Computed values

ZrNb3C4 (R-3m), neutral Zr-on-Nb antisite (site 1 of 2), 32-atom cell | DFT-r2SCAN | near-Fermi-level density of states (DOS, window half-width ≈ 0.4 eV): 0.309 states/eV per atom
GaCr6Ge (Pm-3, cubic), lead on the gallium site (PbGa), 1/4 substitution | DFT-PBEsol | near-Fermi-level density of states (DOS, window half-width ≈ 0.4 eV): 0.746 states/eV per atom
Cu4PdNb (F-43m, cubic), neutral missing niobium atom (VNb), calculated in a cell of 24 atoms | DFT-r2SCAN | near-Fermi-level density of states (DOS, window half-width ≈ 0.4 eV): 0.453 states/eV per atom
Ga5Ba6N (R-3c, rhombohedral), tin on the gallium site (SnGa) (4-fold site), 1/10 substitution | DFT-PBEsol (remark: doubtful: the average over energy may be far from the value at the Fermi level itself, and can even change the other way) | near-Fermi-level density of states (DOS, window half-width ≈ 0.4 eV): 0.467 states/eV per atom
Ag3MgCa4 (P4/mmm, tetragonal) | DFT-r2SCAN | near-Fermi-level density of states (DOS, window half-width ≈ 0.4 eV): 0.704 states/eV per atom
VHfS4 (P-3m1, trigonal), bismuth on the hafnium site (Bi_Hf), 1/6 substitution | rVV10 | near-Fermi-level density of states (DOS, window half-width ≈ 0.4 eV): 0.519 states/eV per atom | electron spin polarization in an energy window around E_F: 68.81 % | total magnetization of the cell: 6.077 Bohr magnetons | highest spin moment of any atom: 1.161 Bohr magnetons
Al16Ir7Ti6 (Fm-3m, cubic), neutral aluminum-on-titanium antisite defect (AlTi), calculated in a cell of 29 atoms | DFT-PBEsol | near-Fermi-level density of states (DOS, window half-width ≈ 0.4 eV): 0.491 states/eV per atom
Pd2Yb (Fd-3m, cubic) | DFT-r2SCAN (remark: doubtful: two programs disagree under PBEsol) | near-Fermi-level density of states (DOS, window half-width ≈ 0.4 eV): 0.476 states/eV per atom